optB88-vdW//r²SCAN+rVV10 run on amorphous Si3N4 with 4.3 NH2 and 4.3 NH per nm², WCl5 adsorbed on a full inhibitor layer of acetic acid (bound by AcOH + NH2* → C2H3O2* + NH3; 4.3 per nm²), 1.16 nm² cell (remark: not checked against measurements; one patch of a glass that a learned potential made; the slab has a lower form) finished: molecular adsorption energy (negative if bound) = -1.06 eV
RPBE//r²SCAN+rVV10 run on W(110) (clean surface), H2O adsorbed on a full inhibitor layer of 2,2,6,6-tetramethyl-3,5-heptanedione (enol) (bound by Hthd → C11H19O2* + ½ H2; 1.3 per nm²), 1.48 nm² periodic slab model (remark: r2SCAN+rVV10 missed its lab check on layers' densities and losses) finished: molecular adsorption energy (negative if bound) = 0.00 eV
rev-vdW-DF2//r²SCAN+rVV10 run on alpha-cristobalite SiO2(101) with 4.9 surface hydroxyls per nm² present as single silanols, MoCl5 adsorbed, 1.63 nm² periodic slab model (remark: not checked against measurements; includes a surface proton's move) finished: molecular adsorption energy (negative if bound) = -0.86 eV
r²SCAN+rVV10 run on TiN (100), bare, tetrakis(dimethylamido)zirconium adsorbed on a full inhibitor layer of acetic acid (bound by AcOH → C2H3O2* + ½ H2; 5.6 per nm²), less one molecule per cell,, 1.78 nm² periodic slab model (remark: not checked against measurements; its electronic state is in doubt) finished: molecular adsorption energy (negative if bound) = -1.23 eV
r²SCAN+rVV10 run on Mo(110) (clean surface), MoOF4 adsorbed on a full inhibitor layer of acetylacetone (enol) (bound by Hacac → C5H7O2* + ½ H2; 3.3 per nm²), 1.54 nm² periodic slab model (remark: not checked against measurements; the adsorbed precursor is ionized, so this holds only at about one per cell) finished: molecular adsorption energy (negative if bound) = -1.36 eV
rev-vdW-DF2//r²SCAN+rVV10 run on amorphous Al2O3 with 7.2 OH per nm², carrying the product of MoCl5 → MoCl4* + Cl* (with one of the surface's O pulled off it and onto the Mo in the product's settled form, so that the unit has no bond to the surface), H2 adsorbed, 1.11 nm² periodic slab model (remark: not checked against measurements; one patch of a glass that a learned potential made; the precursor's own reaction is doubtful; the slab has a lower form) finished: molecular adsorption energy (negative if bound) = -0.06 eV
optB88-vdW//r²SCAN+rVV10 run on Cu(111) (clean surface), MoCl5 adsorbed on a full inhibitor layer of butylphosphonic acid (bound by BuPO3H2 → PC4H10O3* + ½ H2; 5.4 per nm²), less one molecule per cell,, 1.48 nm² periodic slab model (remark: not checked against measurements; the adsorbed precursor is ionized, so this holds only at about one per cell; the reference layer relaxed to a lower form) finished: molecular adsorption energy (negative if bound) = -1.21 eV
rev-vdW-DF2//r²SCAN+rVV10 run on amorphous HfO2 with 6.7 OH per nm², (1-ethyl-1,4-cyclohexadiene)(ethylbenzene)ruthenium adsorbed, 1.19 nm² cell (remark: not checked against measurements; crowded by its periodic images; one patch of a glass that a learned potential made) finished: molecular adsorption energy (negative if bound) = -1.15 eV
RPBE//r²SCAN+rVV10 run on Ru(0001) (clean surface), TaCl5 adsorbed, 1.01 nm² periodic slab model (remark: not checked against measurements) finished: molecular adsorption energy (negative if bound) = -1.25 eV
HSE06-D3(BJ)//r²SCAN+rVV10 run on amorphous MoO3 with 4.1 OH/nm² (model of the native oxide on Mo), bis(cyclopentadienyl)dihydridomolybdenum adsorbed, 1.46 nm² periodic slab model (remark: not checked against measurements; one patch of a glass that a learned potential made) finished: molecular adsorption energy (negative if bound) = -2.42 eV
HSE06-D3(BJ)//r²SCAN+rVV10 run on a-TiO2 slab with 4.1 surface OH per nm², H2O adsorbed on a full inhibitor layer of butylphosphonic acid (bound by BuPO3H2 + OH* → PC4H10O3* + H2O; 3.4 per nm²), 1.46 nm² periodic slab model (remark: r2SCAN+rVV10 missed its lab check on layers' densities and losses; one patch of a glass that a learned potential made) finished: molecular adsorption energy (negative if bound) = -0.60 eV